DFT results

Crystal & Space group & Case & Functional & Surface energy γ [J/m^2] \\
\hline
ordered Mg0.25Cd0.75Te(124) & Amm2 & - & r²SCAN+rVV10 & 0.40 \\
NbTi(110) & Cmmm & - & r²SCAN & 2.26 \\
P4O6Se & P21/c & (20-1) surface & r²SCAN+rVV10 & 0.16 \\
Nb2Si2P5(0001) & R3m & - & r²SCAN+D4 & 0.14 \\
MoSi(10-10) & P-6m2 & - & r²SCAN & 2.38 \\
Al4ZnMgS8(110) & F-43m & - & r²SCAN & 0.77 \\
CaZrAs2O8(100) & I-4m2 & - & r²SCAN & 0.62 \\
IrSn4 & P3121 & (01-12) surface & r²SCAN & 0.79 \\
Be3TeSe2(33-1) & Cc & - & r²SCAN+rVV10 & 0.64 \\
TaCs3Sb8(100) & C2 & - & r²SCAN & 0.10 \\
Si2O3Se(110) & Ima2 & - & r²SCAN+rVV10 & 1.21 \\
BiSn3Hg4Ra8(111) & Pm-3m & alternative slab cut & GGA-PBEsol & 0.43 \\